DFT results

## a single Mo adatom on Co(0001) with a quarter monolayer of N
RPBE results
remark: the adatom is metastable, as it's lower once it enters or rearranges the surface; the added element's arrangement is assumed
adatom–N bond length (shortest) at the most stable site: 1.86 Å
vertical adatom height in the most favourable adsorption site, referenced to the clean surface's outermost atom: 0.97 Å
Bader charge at the most stable site: 1.15 e
adatom spin moment magnitude (Hirshfeld) at the preferred adsorption site: 0.15 μ_B

## single Ag adatom on clean AlN(10-10)
r²SCAN+rVV10 results
adatom–N bond length (shortest) at the most stable site: 2.23 Å
vertical adatom height in the most favourable adsorption site, referenced to the clean surface's outermost atom: 1.79 Å
Bader charge at the most stable site: -0.13 e
adatom spin moment magnitude (Hirshfeld) at the preferred adsorption site: 0.52 μ_B

## single Ga adatom on clean GaN(10-10)
r²SCAN+rVV10 results
distance to the closest N atom at the transition state for the easiest surface hop: 2.35 Å
vertical distance above the clean surface's outermost atom at the saddle of the minimum-barrier hop: 1.81 Å
Bader charge at the saddle point of the lowest-barrier hop: 0.44 e
size of the adatom's Hirshfeld spin moment at the activated state of the easiest hop: 0.25 μ_B

## single N adatom on clean TiN(100)
r²SCAN+rVV10 results
remark: the program warned about an electronic state
distance to the closest N atom at the transition state for the easiest surface hop: 1.90 Å
vertical distance above the clean surface's outermost atom at the saddle of the minimum-barrier hop: 1.29 Å
Bader charge at the saddle point of the lowest-barrier hop: -0.99 e
size of the adatom's Hirshfeld spin moment at the activated state of the easiest hop: 0.00 μ_B

## isolated Si adatom on clean β-Mo2N(001)
rev-vdW-DF2 results
distance to the closest N atom at the transition state for the easiest surface hop: 2.30 Å
vertical distance above the clean surface's outermost atom at the saddle of the minimum-barrier hop: 1.59 Å
Bader charge at the saddle point of the lowest-barrier hop: 0.06 e
size of the adatom's Hirshfeld spin moment at the activated state of the easiest hop: 0.00 μ_B

## single ruthenium adatom on the (100) surface of copper with quarter-monolayer nitrogen coverage
r²SCAN+rVV10 results
remark: the added element's arrangement is assumed
adatom–N bond length (shortest) at the most stable site: 1.73 Å
vertical adatom height in the most favourable adsorption site, referenced to the clean surface's outermost atom: 1.36 Å
Bader charge at the most stable site: 0.72 e
adatom spin moment magnitude (Hirshfeld) at the preferred adsorption site: 0.47 μ_B

## a single N adatom on bare ZrN(100)
r²SCAN+rVV10 results
remark: the program warned about an electronic state
distance to the closest N atom at the transition state for the easiest surface hop: 1.90 Å
vertical distance above the clean surface's outermost atom at the saddle of the minimum-barrier hop: 1.31 Å
Bader charge at the saddle point of the lowest-barrier hop: -1.13 e
size of the adatom's Hirshfeld spin moment at the activated state of the easiest hop: 0.00 μ_B

## a single Cu adatom on Rh(111) with a quarter monolayer of N
DFT-PBEsol results
remark: the added element's arrangement is assumed
adatom–N bond length (shortest) at the most stable site: 1.89 Å
vertical adatom height in the most favourable adsorption site, referenced to the clean surface's outermost atom: 0.88 Å
Bader charge at the most stable site: 0.46 e
adatom spin moment magnitude (Hirshfeld) at the preferred adsorption site: 0.00 μ_B

## a single Ru adatom on bare β-Si3N4(0001)
r²SCAN+rVV10 results
remark: the surface is metastable, as it has a lower form
adatom–N bond length (shortest) at the most stable site: 2.05 Å
vertical adatom height in the most favourable adsorption site, referenced to the clean surface's outermost atom: 0.33 Å
Bader charge at the most stable site: 0.53 e
adatom spin moment magnitude (Hirshfeld) at the preferred adsorption site: 1.96 μ_B

## a single Si adatom on bare cubic TaN(100), distorted
rev-vdW-DF2 results
remark: a soft, vacancy-free slab, unlike the real crystal
distance to the closest N atom at the transition state for the easiest surface hop: 2.12 Å
vertical distance above the clean surface's outermost atom at the saddle of the minimum-barrier hop: 1.45 Å
Bader charge at the saddle point of the lowest-barrier hop: 0.30 e
size of the adatom's Hirshfeld spin moment at the activated state of the easiest hop: 0.00 μ_B